Calculated properties

r2SCAN+rVV10 predicts that ThCaCs2S4 (P2/m) has an E_f of -2.08 eV per atom.
r2SCAN gives AuCo2V2 (P4/mbm) an E_f of -0.03 eV per atom.